aqueous-phase Si–O bond scission in the SiO$_2$ cluster model Si(OSiH$_3$)(OH)F-OSiH$_3$ by HF in the presence of H$_3$PO$_4$ (associative reaction path, 1 M etchant as a preformed complex, 3 added explicit waters) was studied in ωB97M-V/SMD//B3LYP-D4 (remark: this method missed its lab check; the change with temperature is unreliable), where its free energy of activation ΔG$_{act}$ (80 °C, max. rise from reactants or any prior minimum) equals 49.8 kJ/mol, its base-10 logarithm of the per-bond Eyring rate in s⁻¹ at 80 °C and a pre-associated etchant concentration of 1 mol L⁻¹ equals 5.5, its free energy of activation ΔG$_{act}$ (160 °C, max. rise from reactants or any prior minimum) equals 67.4 kJ/mol and its base-10 logarithm of the per-bond Eyring rate in s⁻¹ at 160 °C and a pre-associated etchant concentration of 1 mol L⁻¹ equals 4.8. the aqueous cleavage of the Si-F bond of Si(OH)3-F by acid hydrolysis with H3O⁺ (2 further explicit waters, etchant at 1 mol/L, associative path) was studied in ωB97M-V/SMD//B3LYP-D4 (remark: this method missed its lab check; the change with temperature is unreliable; probably too high, as the hydronium must stay beside the bond), where its free energy of activation ΔG$_{act}$ (80 °C, max. rise from reactants or any prior minimum) equals 96.5 kJ/mol, its log10(k$_{Eyring}$/s⁻¹) per bond at 80 °C with 1 mol/L etchant equals -1.4, its free energy of activation ΔG$_{act}$ (160 °C, max. rise from reactants or any prior minimum) equals 109.4 kJ/mol and its log10(k$_{Eyring}$/s⁻¹) per bond at 160 °C with 1 mol/L etchant equals -0.2. Within ωB97M-V/SMD//B3LYP-D4, HF attack on a HfF$_3$-OHf(OH)$_3$ cluster representing HfO$_2$ with Hf–O bond rupture in aqueous medium (3 additional explicit H₂O, etchant at 1 mol L⁻¹, path starting with binding of the new group at the metal center) (remark: this method missed its lab check; the change with temperature is unreliable; the metal has fewer neighbors than in many solids, so may react far more easily than its film; the metal may hold too few waters; ωB97M-V's barriers on metals are below measured ones; forms with a further bridge, which can be much lower, were left out) is found to have a free energy of activation ΔG$_{act}$ (80 °C, max. rise from reactants or any prior minimum) of 66.0 kJ/mol and a log10(k$_{Eyring}$/s⁻¹) per bond at 80 °C with 1 mol/L etchant of 3.1. the cleavage of the Ge-N bond by aqueous F⁻ in the GeF$_3$-NHGe(OH)$_3$ cluster model of an oxidized Ge nitride surface (associative attack at 1 molar etchant, with 3 more water molecules included explicitly) was studied in ωB97M-V/SMD//B3LYP-D4 (remark: this method missed its lab check; the change with temperature is unreliable), where its free energy of activation ΔG$_{act}$ (80 °C, max. rise from reactants or any prior minimum) equals 48.8 kJ/mol and its log10(k$_{Eyring}$/s⁻¹) per bond at 80 °C with 1 mol/L etchant equals 5.6. Within ωB97M-V/SMD//B3LYP-D4, Si–Si oxidation in Si(OH)$_3$–SiF$_3$ (Si cluster model) by CH3COOOH(aq) (1 M etchant, +3 explicit H2O, multi-step oxidation) (remark: this method missed its lab check; the change with temperature is unreliable) is found to have a free energy of activation ΔG$_{act}$ (80 °C, max. rise from reactants or any prior minimum) of 43.0 kJ/mol and a log10(k$_{Eyring}$/s⁻¹) per bond at 80 °C with 1 mol/L etchant of 6.5. the acid-hydrolytic rupture of the Si–N linkage of Si(NH$_2$)$_3$-NH$_2$ (a molecular model of silicon nitride) by H$_3$O⁺ in aqueous media (associative attack at 1 molar etchant, with 2 more water molecules included explicitly) was studied in ωB97M-V/SMD//B3LYP-D4 (remark: this method missed its lab check; the change with temperature is unreliable; ωB97M-V's Si-N barriers are far below those from measured etch rates), where its free energy of activation ΔG$_{act}$ (80 °C, max. rise from reactants or any prior minimum) equals 33.6 kJ/mol, its log10(k$_{Eyring}$/s⁻¹) per bond at 80 °C with 1 mol/L etchant equals 7.9, its free energy of activation ΔG$_{act}$ (160 °C, max. rise from reactants or any prior minimum) equals 32.2 kJ/mol and its log10(k$_{Eyring}$/s⁻¹) per bond at 160 °C with 1 mol/L etchant equals 9.1. the aqueous cleavage of the Hf-N bond of Hf(OH)3-NHHf(OH)3 (a cluster model of the oxidised surface of a nitride of Hf) by F⁻ (3 further explicit waters, etchant at 1 mol/L, a path on which the metal first binds the new group) was studied in ωB97M-V/SMD//B3LYP-D4 (remark: this method missed its lab check; the change with temperature is unreliable; the metal has fewer neighbors than in many solids, so may react far more easily than its film; the metal may hold too few waters; ωB97M-V's barriers on metals are below measured ones; forms with a further bridge, which can be much lower, were left out), where its free energy of activation ΔG$_{act}$ (80 °C, max. rise from reactants or any prior minimum) equals 62.3 kJ/mol and its log10(k$_{Eyring}$/s⁻¹) per bond at 80 °C with 1 mol/L etchant equals 3.7. the aqueous cleavage of the Ge-H bond of GeH3-H by acid hydrolysis with H3O⁺ (3 further explicit waters, etchant at 1 mol/L, direct path with no adduct) was studied in ωB97M-V/SMD//B3LYP-D4 (remark: this method missed its lab check; the change with temperature is unreliable; ωB97M-V's barriers for Ge and SiGe are far above those from measured etch rates), where its free energy of activation ΔG$_{act}$ (80 °C, max. rise from reactants or any prior minimum) equals 152.6 kJ/mol, its log10(k$_{Eyring}$/s⁻¹) per bond at 80 °C with 1 mol/L etchant equals -9.7, its free energy of activation ΔG$_{act}$ (160 °C, max. rise from reactants or any prior minimum) equals 164.2 kJ/mol and its log10(k$_{Eyring}$/s⁻¹) per bond at 160 °C with 1 mol/L etchant equals -6.8.